Computed values

Crystal	System	Theory	Remark	Length of the Br–Ga bond formed in the reaction, in the product geometry [angstrom]
fluorinated β-Ga2O3(010), with 11.6 F per nm²	ligand transfer F* + TiBr4 → Br* + TiFBr3, which hands Br to a top Ga atom (originally bonded to 3 F and 2 O), 1.37 nm² cell	r2SCAN+rVV10	the surface is metastable, as it has a lower form	2.48